Crystal  Space group  Case  Theory  Remark  Result
4H-SiC  P63mc  Mg on Si's site next to P on C's site, in its lowest form at each charge  HSE06  not checked against measurements  formation energy change ΔE$_{form}$ at the VBM for defect charge -1 and a -1.5% hydrostatic change in cell volume 395 meV; formation energy change ΔE$_{form}$ at the VBM for defect charge -1 and a +1.5% hydrostatic change in cell volume -388 meV; strain-induced shift in formation energy under -2% in-plane biaxial strain on (001), q = -1, E$_{F}$ = E$_{VBM}$ 1041 meV; strain-induced shift in formation energy under +2% in-plane biaxial strain on (001), q = -1, E$_{F}$ = E$_{VBM}$ -1187 meV; E$_{form}$(ε = -1%) − E$_{form}$(ε = 0), uniaxial σ ∥ [100], q = -1, E$_{F}$ = E$_{V}$, lowest-energy orientation 149 meV; E$_{form}$(ε = +1%) − E$_{form}$(ε = 0), uniaxial σ ∥ [100], q = -1, E$_{F}$ = E$_{V}$, lowest-energy orientation -258 meV
F-modified Mo(100) (1.3 F nm⁻² added to the bare surface)  -  recoil ejection of MoF from the surface, kick along the outward normal to the group MoF as a whole with ligands that it shared with its neighbours, which has 9 Mo-Mo and 1 F-Mo bonds to the surface and whose Mo lies 1.69 Å below the highest atom, 0.79 nm² cell at 0 K, one trajectory after a recoil of 7.926 eV  r2SCAN molecular dynamics  -  F$_{restoring}$ on MoF at t = 167.04 fs 0.81 eV/Å; F$_{restoring}$ on MoF at t = 219.34 fs 0.39 eV/Å
hydroxylated (-111) facet of m-HfO$_{2}$ bearing 2.3 terminal and 2.3 bridging OH groups plus 2.3 adsorbed H$_{2}$O per nm²  -  N atom (in C6H18N3Zr; bonded to 2 C and Zr, and to Hf of the surface) of the adsorbed product of the step O-H* + Zr(NMe2)4 → O-Zr(NMe2)3* + HNMe2, coverage 0.76 per nm²  PBEsol ΔSCF on r2SCAN+rVV10 geometries  its lab check passed, but had no case like this; the product may have lower forms  N 1s BE (vs. E$_{vac}$ of the adsorbate-free surface, one-point calibration to experiment) 403.22 eV
shorted capacitor of tetragonal (P4mm) BaTiO3 (001) on SrO-ended SrRuO3(001) and under TiN(001)  -  17 cation planes thick, ending in TiO2, cubic perovskite SrRuO3 and rock-salt TiN strained to fit the film, abrupt single-domain model, polarized away from the top interface, reached by spontaneous reversal from the opposite polarity, planes counted from the interface that the polarization points away from  r2SCAN+rVV10  not checked against measurements; the top electrode is strained by up to 6.1%  PDOS of cation plane 7 at the Fermi level 0.0053 per eV per cation; PDOS of cation plane 8 at the Fermi level 6.1e-05 per eV per cation; PDOS of cation plane 9 at the Fermi level 0.0035 per eV per cation; PDOS of cation plane 10 at the Fermi level 4.1e-05 per eV per cation; PDOS of cation plane 11 at the Fermi level 0.0025 per eV per cation; PDOS of cation plane 12 at the Fermi level 3.1e-05 per eV per cation